DFT results

* RbClF [I4/mmm]: PET-MAD-S 1.6 (machine-learned potential) atomic volume 24.6 Å³/atom
* tetragonal Co2GaY3 [P4/mmm], biaxially strained by -0.75% in the (001) plane: HSE06 hybrid DFT atomic volume 21.3 Å³/atom
* Co2PtPdSi2 [P4mm], +2.25% uniaxial strain along [110]: SCAN density of states within about 0.2 eV of the Fermi energy 0.653 states/eV per atom
* monoclinic Al2As3Ga2Sb [C2], biaxially strained by -2% in the (001) plane: PET-OMAD-S+D3(BJ) (machine-learned potential) strain-induced change in total energy 6.981 meV atom⁻¹, average in-plane normal stress (+ tensile, − compressive) -2.400 GPa
* Cd4HgSe2Te3 [Imm2]: DFT-LDA heat of formation -0.37 eV/atom
* Pd7Cd [Fm-3m], -2.4% uniaxial strain along [110]: r²SCAN+D3(BJ) density of states within about 0.2 eV of the Fermi energy 1.306 states/eV per atom, strain-induced change in total energy 4.581 meV atom⁻¹, uniaxial stress σ (positive in tension) -4.416 GPa
* orthorhombic ordered AlP0.25As0.75 [Pmm2]: DFT (PBEsol) (remark: doubtful) ⟨ε_∞⟩ 9.264, average κ_L at room temperature 43.03 W m-1 K-1, direction-averaged lattice contribution to the thermal conductivity at room temperature with every element isotopically pure 43.03 W m-1 K-1, static refractive index n(0) averaged over directions 3.044
* monoclinic GePTe2Y4 [P2/m]: AM05 density of states within about 0.4 eV of the Fermi energy 0.287 states/eV per atom
* hexagonal ClMg2N [P63/mmc]: evGW@r²SCAN theoretical band gap 4.56 eV
* rhombohedral Be2Pb3S3Se2 [R-3m]: HSE06 hybrid DFT heat of formation -0.37 eV/atom
* orthorhombic BeCd3Se2Te2 [Pmm2]: SevenNet-l3i5 (machine-learned potential) (remark: without LO-TO splitting) highest optical phonon frequency at Γ 416 1/cm
* rhombohedral AgSScSe [R3m]: GAM hole effective mass (harmonic mean over directions) 0.442 m0
* tetragonal AuPd2Zr [I4/mmm], 5 GPa: PBEsol+DMFT maximum dynamically screened moment of a d shell in the paramagnetic state 0.007 Bohr magnetons, maximum instantaneous local moment of a d shell 0.729 Bohr magnetons, QP mass enhancement 1.006
* monoclinic Al3Ca2GaLa2Si4 [Cm]: HSE06 hybrid DFT heat of formation -0.56 eV/atom
* monoclinic AlGaS2Se [Cm]: DD-PBE0 theoretical band gap 3.11 eV
* triclinic AlBr8InY2 [P-1], same cell size and shape as Y2AlInI8: rVV10 wavenumber of the lowest-lying optical phonon at the Brillouin zone centre (negative if imaginary) -44.75 1/cm